First-principles data

1. tetragonal BaSrMnCu2As2O2 [No. 107]: r2SCAN Fermi-level DOS projected onto O 2p orbitals (per eV per O atom) 0.063
2. monoclinic Cu2FeF6 [No. 14]: r2SCAN+U formation energy -2.1 eV/atom
3. monoclinic ordered K1.5Na0.5PbO3 [No. 12]: r2SCAN energy offset between the first and second valence bands 0.00 eV
4. orthorhombic CaRh2In3 [No. 63]: r2SCAN unscreened Drude plasma energy 3.75 eV, minimum unscreened plasma energy over polarizations 2.88 eV, first (lowest) plasmon energy 11.59 eV, Q_LSP (−ε′/ε″) at 633 nm 0.21, percentage of solar radiation absorbed by an opaque slab 42 %, luminous transmittance of a 10 nm thick film 37 %
5. rhombohedral Sr2GeI6 [No. 166]: HSE06 calculated Eg^dir 2.83 eV, calculated electronic band gap Eg with SOC included 2.27 eV, calculated Eg^dir (with SOC) 2.57 eV
6. orthorhombic BaSr2ZrO5 [No. 71]: r2SCAN single-crystal elastic constant C44 52.4 GPa, single-crystal elastic constant C55 60.7 GPa, single-crystal elastic constant C66 21.5 GPa
7. orthorhombic Sr2Pd3Zn5 [No. 72]: r2SCAN resistivity–mean free path product along the worst axis 21.7 ×10⁻¹⁶ Ω m²
8. triclinic C24H26O6S2 [No. 2]: r2SCAN+rVV10 Bader volume averaged over C sites 10.5 Å3, Bader volume averaged over H sites 6.0 Å3, Bader volume averaged over O sites 16.8 Å3, Bader volume averaged over S sites 16.9 Å3